Simulation summary

## rhombohedral lanthanum aluminate, diffusion of interstitial silver, q=+1
CCSD(T) embedded in RPA+ results
remark: this method missed its lab check
migration energy barrier for 3D percolation: 1.40 eV

## Zr4RhIr(211) surface (I422), Rh termination above Zr
DFT-r2SCAN results
WF: 3.94 eV

## Ca2SnO4 (Imma), Sn on Ca's site, site 4a at 0 0 0
DD-RSH-CAM results
remark: further charges may be stable
(2+/+) charge transition level below the CBM: 0.35 eV

## Na3SbO3 (I-43m), substitutional chlorine impurity at the oxygen site
r²SCAN with HSE06 band edges results
300 K emission peak width (FWHM) for capture of a CBM electron by the +1 charge state: 0.53 eV